LaRhGa2Si (lanthanum rhodium gallium silicide) (No. 44); r²SCAN; electrons per atom (filled shells, La 5d) 2.2; band centre from the Fermi level (filled shells, La 5d) -2.46 eV; electrons per atom (filled shells, La 4f) 0.2; band centre from the Fermi level (filled shells, La 4f) -1.81 eV; electrons per atom (filled shells, Rh 4d) 8.4; band centre from the Fermi level (filled shells, Rh 4d) -2.36 eV
Na2OsO5 (Cc); r²SCAN; electron mass (at 5° from the normal to the bc plane) 3.1 m_e; electron mass (along b) 4.8 m_e; electron mass (at 5° from c) 25 m_e
VSb(SeO3)4 (No. 14); r²SCAN; mean electron mass 7.30 m_e
Zn2MnF6 (R3); r2SCAN+U; mean Bader basin volume (Zn) 8.8 Å³; mean Bader basin volume (Mn) 10.2 Å³; mean Bader basin volume (F) 14.5 Å³